Calculated properties

Calculations on substitutional Mg on the Ca site in calcium hexafluoroplatinate (R-3, rhombohedral) (1 in every 4 substituted) with r2SCAN yield an a of 5.144 Å, a cell parameter along the c axis of 14.60 Å, an average distance from the dopant site to its 6 nearest neighbors of 2.044 Å and a ΔV/V (per-atom volumes) of -4.724 %.

With r2SCAN, we obtain for Ta2WSi2 (P4/mbm) an a of 6.545 Å, a cell parameter along the c axis of 3.537 Å, a crystal density of 13.20 g/cm³, an average nearest-neighbor distance of 2.507 Å and a minimum distance between any two atoms of 2.417 Å.

With r2SCAN, we obtain for substitutional Zr on the Ca site in Ca2AuZn4Si3 (P-4m2, tetragonal) (1 in every 8 substituted) an a of 4.090 Å, a cell parameter along the c axis of 10.66 Å, an average distance from the dopant site to its 16 nearest neighbors of 3.201 Å and a ΔV/V (per-atom volumes) of -1.323 %.

Calculations on substitutional Co on the Si site in SiN2 (Pa-3, cubic) (1 in every 16 substituted) with HSE06 yield an a of 4.426 Å, an average distance from the dopant site to its 6 nearest neighbors of 1.912 Å and a ΔV/V (per-atom volumes) of 0.352 %.

Calculations on Ca4In8O15N (P1, triclinic) with PBEsol yield an a of 5.562 Å, a lattice parameter b of 6.430 Å and a cell parameter along the c axis of 10.84 Å.

Calculations on Ni substituting for Fe in Hf3Fe2Cu (P4/mmm) (1 in 8) with PBEsol yield an a of 3.102 Å, a cell parameter along the c axis of 9.616 Å, an average distance from the dopant site to its 8 nearest neighbors of 2.702 Å and a ΔV/V (per-atom volumes) of 0.314 %.

With PBEsol, we obtain for substitutional Ni on the Li site in CsCl-type LiPb (doped with 12.5% nickel) an a of 3.489 Å, an average distance from the dopant site to its 8 nearest neighbors of 2.882 Å and a ΔV/V (per-atom volumes) of -2.063 %.

Calculations on ordered chalcopyrite zinc tin phosphide with r2SCAN yield an a of 5.647 Å and a cell parameter along the c axis of 11.32 Å. Measurements on it find a = 5.65, c = 11.3 Å (chalcopyrite, 298 K).